{"formula": "NbNaO2F2", "sg": "P2_1/c", "xc": "r2SCAN+rVV10, without spin-orbit coupling, over all directions", "average electron effective mass [m₀]": 3.15}
{"formula": "double perovskite Sr2AlTaO6", "sg": "Fm-3m", "xc": "HSE06 with spin-orbit coupling where it matters, over all directions", "average electron effective mass [m₀]": 0.97}